Simulation summary

r²SCAN+rVV10, against HSE06's band edges run on Al6AsP5 [Cm], silicon substitutional on phosphorus (SiP) finished: deepest defect transition level, from the nearer of the VBM and CBM = 0.77 eV, dopant acceptor ionisation energy from the valence-band edge = 0.77 eV
r²SCAN+rVV10, against HSE06's band edges run on MgGa2SnAs4 [I-42m], Ge on As's site finished: deepest defect transition level, from the nearer of the VBM and CBM = 0.46 eV, acceptor level above the VBM = 0.46 eV, defect capture barrier Eb (classical) = 0.16 eV, photon energy at the acceptor emission maximum = 0.42 eV
r²SCAN+rVV10, against HSE06's band edges run on Cu2MgSiTe4 [Pc], interstitial H finished: deepest defect transition level, from the nearer of the VBM and CBM = 0.34 eV, donor ionization energy = 1.04 eV, acceptor level above the VBM = 0.34 eV, H⁺ interstitial formation energy at the valence band edge = 1.43 eV
a hydrogen-like model (on r²SCAN's band mass) run on CuAu-ordered GaAlAs2 [P-4m2], Be on Al's site (remark: a hydrogen-like estimate) finished: deepest defect transition level, from the nearer of the VBM and CBM = 0.04 eV, dopant acceptor ionisation energy from the valence-band edge = 0.04 eV
r²SCAN, against HSE06's band edges run on Ba2GeO4 (barium orthogermanate) [Pna2_1], chlorine interstitial (Cl(i)) finished: deepest defect transition level, from the nearer of the VBM and CBM = 2.10 eV, acceptor level above the VBM = 2.10 eV
r²SCAN, against HSE06's band edges run on SrO3 [Aea2], hydrogen interstitial (H(i)) finished: deepest defect transition level, from the nearer of the VBM and CBM = 0.87 eV, acceptor level above the VBM = 0.87 eV, H⁺ interstitial formation energy at the valence band edge = -0.09 eV
r²SCAN+rVV10, against HSE06's band edges run on CdZnTe2 [I-42d], interstitial H finished: deepest defect transition level, from the nearer of the VBM and CBM = 0.86 eV, donor ionization energy = 0.86 eV, acceptor level above the VBM = 1.02 eV, H⁺ interstitial formation energy at the valence band edge = 1.17 eV
r²SCAN, against HSE06's band edges run on Mg3RuI8 [R-3m], Li on Mg's site (remark: relaxed again to a volume 10% larger than its try's) finished: deepest defect transition level, from the nearer of the VBM and CBM = 1.08 eV, acceptor level above the VBM = 1.08 eV, defect capture barrier Eb (classical) = 3.57 eV, photon energy at the acceptor emission maximum = 1.44 eV
a hydrogen-like model (on r²SCAN+rVV10's band mass) run on Ba3GeO [Pnma], Ag on Ba's site (remark: a hydrogen-like estimate) finished: deepest defect transition level, from the nearer of the VBM and CBM = 0.01 eV, EA − EV for Ag = 0.01 eV
r²SCAN, against HSE06's band edges run on ordered Ga0.5Al1.5O3 [Cm], fluorine interstitial (F(i)) finished: deepest defect transition level, from the nearer of the VBM and CBM = 2.02 eV, acceptor level above the VBM = 2.02 eV
r²SCAN, against HSE06's band edges run on Zn2Al2Se5 [Cmc21], As on Se's site finished: deepest defect transition level, from the nearer of the VBM and CBM = 0.59 eV, acceptor level above the VBM = 0.59 eV, defect capture barrier Eb (classical) = 1.99 eV, photon energy at the acceptor emission maximum = 1.76 eV
a hydrogen-like model (on r²SCAN+rVV10's band mass) run on ordered InSb0.75As0.25 [P-43m], hydrogen interstitial (H(i)) (remark: a hydrogen-like estimate) finished: deepest defect transition level, from the nearer of the VBM and CBM = 0.00 eV, donor ionization energy = 0.00 eV
r²SCAN+rVV10, against HSE06's band edges run on SbAs3Se6 [P2_1/m], hydrogen interstitial (H(i)) finished: deepest defect transition level, from the nearer of the VBM and CBM = 0.38 eV, donor ionization energy = 0.38 eV, acceptor level above the VBM = 0.56 eV, H⁺ interstitial formation energy at the valence band edge = 0.66 eV
r²SCAN+rVV10, against HSE06's band edges run on epsilon-indium monoselenide, arsenic substitutional on selenium (AsSe) finished: deepest defect transition level, from the nearer of the VBM and CBM = 0.24 eV, acceptor level above the VBM = 0.24 eV, defect capture barrier Eb (classical) = 0.48 eV, photon energy at the acceptor emission maximum = 0.67 eV
r²SCAN+rVV10, against HSE06's band edges run on Si2AsPCl2 [P3], sulfur substitutional on chlorine (SCl) finished: deepest defect transition level, from the nearer of the VBM and CBM = 1.60 eV, photon energy at the acceptor emission maximum = 1.22 eV, defect capture barrier Eb (classical) = 0.99 eV
r²SCAN, against HSE06's band edges run on β-zinc diphosphide [P2_1/c], silicon substitutional on phosphorus (SiP) finished: deepest defect transition level, from the nearer of the VBM and CBM = 0.52 eV, acceptor level above the VBM = 0.93 eV, defect capture barrier Eb (classical) = 1.19 eV, photon energy at the acceptor emission maximum = 0.79 eV